Computed values

phosphonium bromide in #129 by r²SCAN+rVV10 -> highest phonon frequency ω_max 2484 cm-1, highest zone-centre LO frequency 2484 cm-1, average phonon frequency ⟨ω⟩ 916 cm-1, Debye temperature ΘD based on the mean phonon frequency ⟨ω⟩ 1758 K, widest gap in the phonon density of states 1257 cm-1, E_ZPE 170.4 meV atom⁻¹
CuAu-ordered InGaP2 in #115, holes by HSE06 with spin–orbit coupling -> peak τ-scaled power factor σS²/τ at 300 K 11 ×10¹⁰ W/(m K² s), peak τ-scaled power factor σS²/τ at 600 K 36 ×10¹⁰ W/(m K² s), peak τ-scaled power factor σS²/τ at 900 K 69 ×10¹⁰ W/(m K² s)
anhydrous calcium tartrate in #20 by r2SCAN (remark: signs depend on the cell's orientation) -> linear EO (Pockels) coefficient r41 1.02 pm/V, linear EO (Pockels) coefficient r63 0.14 pm/V, linear EO (Pockels) coefficient r52 0.02 pm/V
Pd3Si in Pnma, at 600 K by r2SCAN (remark: metallic, and in good metals electrons carry most of the heat; by r2SCAN, their part is 30 W/(m K) at 300 K; the lattice part leaves out scattering by electrons, so may be too high) -> κph ∥ a 1.3 W/(m·K), κph ∥ b 1.7 W/(m·K), lattice part of the thermal conductivity along c 1.3 W/(m·K)
CuAu-I-type Ga2SbAs by r²SCAN+rVV10 and r²SCAN (remark: signs depend on the cell's orientation) -> piezoelectric matrix element e15 (stress-charge form) -0.27 C/m2, piezoelectric matrix element e31 (stress-charge form) -0.26 C/m2
germanium ditelluride in #122 by r²SCAN with spin–orbit coupling (remark: The undoped crystal's own electrons and holes change the coefficient by 10 μV/K or more up to 10¹⁹ per cm³ at 600 K and up to 10²⁰ at 900 K, and the second set's often at heavier doping and lower temperature too. Those values, of which some even have their sign reversed, hang on the gap, and on giving electrons and holes the same relaxation time. r2SCAN usually makes a gap too narrow. HSE06 gives these bands a gap of 0.61 eV) -> thermopower S (undoped, a direction, 300 K) -103 uV/K, thermopower S (undoped, a direction, 600 K) -54 uV/K, thermopower S (undoped, a direction, 900 K) -35 uV/K, c-axis Seebeck coefficient αc (undoped, T = 300 K) 83 uV/K, c-axis Seebeck coefficient αc (undoped, T = 600 K) -11 uV/K, c-axis Seebeck coefficient αc (undoped, T = 900 K) -29 uV/K
MgCrN2 in #194, evaluated at temperature T = 600 K by r2SCAN -> lattice thermal conductivity κL 23 W/(m·K), lattice thermal conductivity κ_pure of isotopically pure material 24 W/(m·K), lattice thermal conductivity of a polycrystal with 100 nm grains 17 W/(m·K), phonon thermal diffusivity Dph 5.5 mm²/s, ρc_v 4.26 MJ/(m³ K), mode-heat-capacity-weighted average anharmonic linewidth as a percentage of frequency 0.97
MgHg2Te3 in #9, holes by r²SCAN with spin–orbit coupling (remark: The undoped crystal's own electrons and holes change the coefficient by 10 μV/K or more up to 10¹⁸ per cm³ at 600 K and up to 10¹⁹ at 900 K, and the second set's often at heavier doping and lower temperature too. Those values, of which some even have their sign reversed, hang on the gap, and on giving electrons and holes the same relaxation time. r2SCAN usually makes a gap too narrow. HSE06 gives these bands a gap of 0.77 eV) -> Seebeck coefficient at 900 K and a carrier concentration of 1e+18 cm⁻³ -67 uV/K, Seebeck coefficient at 900 K and a carrier concentration of 1e+19 cm⁻³ 377 uV/K, Seebeck coefficient at 900 K and a carrier concentration of 1e+20 cm⁻³ 235 uV/K, Seebeck coefficient at 900 K and a carrier concentration of 1e+21 cm⁻³ 84 uV/K
RhSn in P213, holes by r²SCAN with spin–orbit coupling (remark: The undoped crystal's own electrons and holes change the coefficient by 10 μV/K or more up to 10²¹ per cm³ at 300 K, up to 10²¹ at 600 K and up to 10²¹ at 900 K, and the second set's often at heavier doping and lower temperature too. Those values hang on the overlap, and on giving electrons and holes the same relaxation time. HSE06 gives these bands no gap) -> Seebeck coefficient at 300 K and a carrier concentration of 1e+18 cm⁻³ 31 uV/K, Seebeck coefficient at 300 K and a carrier concentration of 1e+19 cm⁻³ 31 uV/K, Seebeck coefficient at 300 K and a carrier concentration of 1e+20 cm⁻³ 31 uV/K, Seebeck coefficient at 300 K and a carrier concentration of 1e+21 cm⁻³ 28 uV/K
BaAgCuSe2 in #67 by r²SCAN+rVV10 (remark: has imaginary modes; without LO-TO splitting) -> maximum zone-center phonon frequency (no LO-TO splitting) 298 cm-1
Sn3TeS8 in #166 by r²SCAN with spin–orbit coupling (remark: The undoped crystal's own electrons and holes change the coefficient by 10 μV/K or more up to 10¹⁹ per cm³ at 600 K and up to 10¹⁹ at 900 K, and the second set's often at heavier doping and lower temperature too. Those values, of which some even have their sign reversed, hang on the gap, and on giving electrons and holes the same relaxation time. r2SCAN usually makes a gap too narrow. HSE06 gives these bands a gap of 0.96 eV) -> number density of carriers of each sign without doping at 300 K 1e+15 cm⁻³, number density of carriers of each sign without doping at 600 K 6.2e+17 cm⁻³, number density of carriers of each sign without doping at 900 K 6.5e+18 cm⁻³
BiCdS2Br in #12, conduction electrons by HSE06 with spin–orbit coupling -> Seebeck coefficient at 600 K and a carrier concentration of 1e+18 cm⁻³ -610 uV/K, Seebeck coefficient at 600 K and a carrier concentration of 1e+19 cm⁻³ -413 uV/K, Seebeck coefficient at 600 K and a carrier concentration of 1e+20 cm⁻³ -222 uV/K, Seebeck coefficient at 600 K and a carrier concentration of 1e+21 cm⁻³ -47 uV/K
Al5C3N in #186 by r2SCAN -> ordinary index of refraction no (E ⊥ c) 2.501, refractive index nc (E ∥ c) 2.636
mercuric sulfide in #176, conduction electrons by HSE06 with spin–orbit coupling -> peak τ-scaled power factor σS²/τ at 300 K 1.5 ×10¹⁰ W/(m K² s), peak τ-scaled power factor σS²/τ at 600 K 4.0 ×10¹⁰ W/(m K² s), peak τ-scaled power factor σS²/τ at 900 K 7.2 ×10¹⁰ W/(m K² s)
Ba2DyBiO6 in #225, holes by HSE06 -> Seebeck coefficient at 900 K and a carrier concentration of 1e+18 cm⁻³ 887 uV/K, Seebeck coefficient at 900 K and a carrier concentration of 1e+19 cm⁻³ 689 uV/K, Seebeck coefficient at 900 K and a carrier concentration of 1e+20 cm⁻³ 490 uV/K, Seebeck coefficient at 900 K and a carrier concentration of 1e+21 cm⁻³ 292 uV/K
CaMnSe2 in R-3m, at 300 K by r2SCAN -> lattice thermal conductivity κL 2.7 W/(m·K), lattice thermal conductivity κ_pure of isotopically pure material 2.7 W/(m·K), lattice thermal conductivity of a polycrystal with 100 nm grains 2.3 W/(m·K), phonon thermal diffusivity Dph 1.6 mm²/s, ρc_v 1.73 MJ/(m³ K), mode-heat-capacity-weighted average anharmonic linewidth as a percentage of frequency 2.9